Within r2SCAN, Va_{Ca}× (13-fold site) in Ca₅In₂ (No. 15) (28-site supercell, μ_In at the In-rich limit) is found to have a formation energy of 1.24 eV. Within r2SCAN+SOC, Va_{C}× (site 2 of 6) in TiMoSiC₃ (No. 156) (48-site supercell, all Δμ = 0 relative to the elemental phases) (remark: doubtful: it includes the strain energy of another functional's geometry) is found to have a formation energy of -0.23 eV. Within LDA, a neutral Se interstitial in Zn6S5Se (C2) (36-atom cell, from the pure elements) (remark: doubtful: it includes the strain energy of another functional's geometry) is found to have a formation energy of 2.03 eV. Within mBEEF, Va_{Se}× (site 4 of 8) in Ta₃WSe₈ (No. 8) (36-site supercell, all Δμ = 0 relative to the elemental phases) (remark: doubtful: it includes the strain energy of another functional's geometry) is found to have a formation energy of 1.85 eV. Within optB88-vdW, Va_{O}× (site 7 of 8) in HfTa₂TiO₈ (No. 8) (36-site supercell, all Δμ = 0 relative to the elemental phases) (remark: doubtful: it includes the strain energy of another functional's geometry) is found to have a formation energy of 6.34 eV. Within HSE06+D3(BJ), Va_{Se}× (site 2 of 3) in Al₂Se₃ (No. 156) (45-site supercell, μ_Se at the Se-rich limit) (remark: doubtful: it includes the strain energy of another functional's geometry) is found to have a formation energy of 4.07 eV. Within PBEsol, a neutral H interstitial in CuIrGeS4 (Imma) (28-atom cell, from the pure elements) is found to have a formation energy of 1.15 eV. Within MACE-MPA-0 (machine-learned potential), Arᵢ× in Rb₂TeO₄ (No. 139) (35-site supercell, all Δμ = 0 relative to the elemental phases) is found to have a formation energy of 1.40 eV. Within vdW-DF2, a neutral Cs vacancy (next to 1 P) in Cs2Sr2PAs (P4mm) (24-atom cell, from the pure elements) is found to have a formation energy of 1.66 eV. Within PBEsol, a neutral Ir-on-K antisite in K2IrF6 (P-3m1) (27-atom cell, from the pure elements) is found to have a formation energy of 7.71 eV. Te_{Cd}× (next to 1 S and 3 Te) in Cd₂Zn₂STe₃ (No. 6) (32-site supercell, all Δμ = 0 relative to the elemental phases) was studied in vdW-DF-C09 (remark: doubtful: it includes the strain energy of another functional's geometry), where its formation energy equals 2.46 eV. A neutral Cu-on-Y antisite in Y2CuSe (R-3m) (28-atom cell, from the pure elements) was studied in r2SCAN, where its formation energy equals 2.29 eV.